Computed values

In experiments on Ni (Fm-3m), the Debye temperature is 456 K (bulk). When Ni is calculated with PBE, the Debye temperature ΘD from the average sound velocity is 483.6 K.